First-principles data

crystal & system & method & remark & result \\
\hline
monoclinic ZrO2 & tantalum–calcium defect pair (TaZr–CaZr), charge -2, spin 1/2, about C1 symmetry, nucleus: Ta with 7 O at 1.97 to 2.25 Å, part of the defect and with the most spin & PBEsol on HSE06 geometries & transition-metal guests' couplings missed their lab check; much of the isotropic part may be the PAW potential's error; the PAW potential made test molecules' isotropic parts too large; the orbital term is left out, and may be large; the isotropic part lacks core polarization & isotropic ¹⁸¹Ta hyperfine coupling a -217 MHz \\
Si2H6* → 2 SiH3* over Cl-covered, Si-terminated CoSi2(111) at an Cl density of 9.9 nm⁻² & cell cross-section 1.12 nm^2 & harmonic transition-state theory on r²SCAN+rVV10//rev-vdW-DF2 & the same calculation in rev-vdW-DF2 missed its lab check on clean surfaces' barriers; the layer has a lower arrangement that the search missed; the surface itself rearranges; the layer rearranges into a higher form than its reference, and a lower one may exist; may include a further rebuilding of the surface; no saddle, and the path may rise further & log10 of the reaction probability per collision from the gas (300 °C, if the layer doesn't block it) -38.0 \\